First-principles data

| Compound | Method | Mass per unit volume [g/cm^3] | E$_{compound}$ − E$_{competing}$ phases [meV per atom] | Cohesive energy of the solid [eV/atom] | measured |
|---|---|---|---|---|---|
| YAP (YAlO$_{3}$) | r2SCAN | 5.35 | -2 | 6.88 | density 5.35 g/cm³ (perovskite, from unit-cell volume) |